Simulation summary

MgMoO3 (Pnma) was studied in r2SCAN+U, where its maximal altermagnetic spin-splitting energy equals 0.08 eV, its mean altermagnetic spin-splitting energy ⟨ΔE⟩ equals 0.011 eV and its energy by which the lowest altermagnetic ordering is favored over its best non-AM competitor equals 4.7 meV per magnetic atom.

β-Sr2CrO4 was studied in r2SCAN+U, where its maximal altermagnetic spin-splitting energy equals 0.01 eV, its mean altermagnetic spin-splitting energy ⟨ΔE⟩ equals 0.001 eV and its energy by which the lowest altermagnetic ordering is favored over its best non-AM competitor equals 0.3 meV per magnetic atom.

Within DFT-r2SCAN, LiSm2OsO6 (P21/c) is found to have a maximal altermagnetic spin-splitting energy of 0.08 eV, a mean altermagnetic spin-splitting energy ⟨ΔE⟩ of 0.017 eV and an energy by which the lowest altermagnetic ordering is favored over its best non-AM competitor of -1.1 meV per magnetic atom.

Within r2SCAN+U, CoOF (P21) is found to have a maximal altermagnetic spin-splitting energy of 0.18 eV, a mean altermagnetic spin-splitting energy ⟨ΔE⟩ of 0.038 eV and an energy by which the lowest altermagnetic ordering is favored over its best non-AM competitor of 7.2 meV per magnetic atom.

β-BiFeO3 (Pnma) was studied in r2SCAN+U, where its maximal altermagnetic spin-splitting energy equals 0.20 eV, its mean altermagnetic spin-splitting energy ⟨ΔE⟩ equals 0.040 eV and its energy by which the lowest altermagnetic ordering is favored over its best non-AM competitor equals 26.7 meV per magnetic atom.

Co(NO3)2·2H2O (P21/c) was studied in r2SCAN+U+rVV10, where its maximal altermagnetic spin-splitting energy equals 0.08 eV, its mean altermagnetic spin-splitting energy ⟨ΔE⟩ equals 0.013 eV and its energy by which the lowest altermagnetic ordering is favored over its best non-AM competitor equals 0.0 meV per magnetic atom.